With DFT-PBE, we obtain for a (001)-oriented surface of vanadium(IV) oxide(B) [#12] (t_film = 12.3 Å) a net magnetization of 0.33 μB/atom.
With DFT-PBE, we obtain for Co4Cu7Si [P-43m] a net magnetization of 0.38 μB/atom.
With PW91, we obtain for the (100) surface of β-MnO2 [P42/mnm] (8.9 Å film) (remark: not the ground state) a net magnetization of 1.00 μB/atom.
Calculations on a sheet of VCoCr2Cl12 with DFT-PBEsol yield a net magnetization of 0.50 μB/atom.
Calculations on Fe3Ni2 [#139] with DFT-PBE yield a net magnetization of 1.80 μB/atom. Experiment gives Fe0.6Ni0.4 (alloy, Fm-3m) a saturation moment per atom of 1.82 μB.
With DFT-PBE, we obtain for a (101)-oriented surface of L10 iron platinum (t_film = 4.4 Å) a net magnetization of 1.81 μB/atom.
Calculations on Mg12Co5Ni [#21] with DFT-PBEsol yield a net magnetization of 0.24 μB/atom.
Calculations on a (010)-oriented surface of HfTaCrN3 [#44] (t_film = 6.5 Å) with DFT-PBEsol yield a net magnetization of 0.39 μB/atom.